rhombohedral Lu6MoO12 (R-3, #148) by r²SCAN, Reuss's bound at 300 K => Reuss bulk modulus at 300 K by r2SCAN 157.7 GPa
NaLi2P (Fm-3m, #225) by r²SCAN+rVV10, Reuss's bound at 300 K => Reuss bulk modulus at 300 K by r2SCAN 37.6 GPa
Na3N (Pnma, #62) by r²SCAN, Reuss's bound at 300 K => Reuss bulk modulus at 300 K by r2SCAN 17.8 GPa
Ta3Al3C (Fd-3m, #227) by r²SCAN, Reuss's bound at 300 K => Reuss bulk modulus at 300 K by r2SCAN 196.5 GPa
Sc7HfIr16Al8 (Fm-3m, #225) by r²SCAN, Reuss's bound at 300 K => Reuss bulk modulus at 300 K by r2SCAN 207.6 GPa
thortveitite (Sc2Si2O7) (C2/m, #12) by r²SCAN, Reuss's bound at 300 K => Reuss bulk modulus at 300 K by r2SCAN 167.4 GPa
quaternary Heusler TiVCrAl by r²SCAN, Reuss's bound at 300 K => Reuss bulk modulus at 300 K by r2SCAN 116.9 GPa
fluorite-type CoSi2 (Fm-3m, #225) by r²SCAN, Reuss's bound at 300 K => Reuss bulk modulus at 300 K by r2SCAN 188.9 GPa [experiment: CoSi2 (Fm-3m): bulk modulus = 158 GPa (298 K, 660 A film on Si(100), from fitted C11 and C12, Brillouin scattering)]